Calculated properties

DFT-HSE06 run on hexagonal GST124, (10-14) face, terminated by a half layer of Ge, with Te beneath, from the bulk band edges finished: electron affinity χ = 4.12 eV
r2SCAN+rVV10 run on InS4Sb (No. 10), (001) face, terminated by 2 S, with InSb beneath, from the bulk band edges finished: electron affinity χ = 6.03 eV